At the LDA on r2SCAN+rVV10 geometries level, a free-standing Hf0.5Zr0.5O2 slab (parent phase: polar orthorhombic Pca21, orientation: (001), cation layers: 6) (polar axis c, Hf and Zr in alternate planes, 1×2 cell, with 2 × (OH⁻ added on the positive face and H⁺ added on the negative face), doped with 2 Y for Hf and 1 O vacancy per 53 Å² cell, dopants in the outermost cation layer at the polarization's positive face) (remark: not checked against measurements; includes a lasting rearrangement of the host) shows a ΔE_sol (host + bixbyite Y2O3 → doped host + monoclinic HfO2) of -0.279 eV per Y.
At the PBEsol on r2SCAN+rVV10 geometries level, a free-standing (001) slab of monoclinic (P21/c) HfO2 with 6 cation layers (2×1 cell, bare, doped with 2 Y for Hf and 1 O vacancy per 53 Å² cell, dopants in the second cation layer) (remark: not checked against measurements; includes a move of the O vacancy to the surface) shows a ΔE_sol (host + bixbyite Y2O3 → doped host + monoclinic HfO2) of 0.320 eV per Y and a change in vacuum-level offset upon doping (face nearer the dopants minus far face) of -1.05 eV.
At the PBEsol on r2SCAN+rVV10 geometries level, a free-standing (101) film of 6 cation layers cut from tetragonal (P42/nmc) ZrO2 (indexed on a 3.6 × 3.6 × 5.2 Å cell, bare, doped with 2 Y for Zr and 1 O vacancy per 45 Å² cell, dopants in the outermost cation layer) (remark: not checked against measurements) shows a ΔE_sol (host + bixbyite Y2O3 → doped host + monoclinic ZrO2) of -0.632 eV per Y and a change in vacuum-level offset upon doping (face nearer the dopants minus far face) of -0.49 eV.